We ran r2SCAN on trigonal Ga$_3$PAs$_2$ (space group P3m1, no. 156) (P3m1-ordered, unlike-pair fraction 17%) (remark: doubtful: it includes the strain energy of another functional's geometry) and found that its energy relative to the P3m1 ordering with 33% unlike pairs is -0.105 meV per atom.
We ran PBEsol on trigonal In$_2$GaAs$_3$ (space group P3m1, no. 156) (P3m1-ordered, unlike-pair fraction 17%) (remark: doubtful: it includes the strain energy of another functional's geometry) and found that its energy relative to the P3m1 ordering with 33% unlike pairs is -0.087 meV per atom.
When trigonal CoZnO$_2$ (space group P3m1, no. 156) (P3m1-ordered, unlike-pair fraction 17%) is calculated with rigid-ion Morse (force field), the energy relative to the P3m1 ordering with 33% unlike pairs is 0.036 meV per atom.
We ran MACE-MPA-0 (machine-learned potential) on trigonal MgZnO$_2$ (space group P3m1, no. 156) (P3m1-ordered, unlike-pair fraction 17%) and found that its energy relative to the P3m1 ordering with 33% unlike pairs is 1.649 meV per atom.